| Formula | Space group | Case | Method | Remark | Enthalpy with the I4/mmm phase taken as zero [meV/atom] |
|---|---|---|---|---|---|
| SiO2 | P41212 | at 6 GPa | vdW-DF-cx | doubtful: it includes the strain energy of another functional's geometry | -328.1 |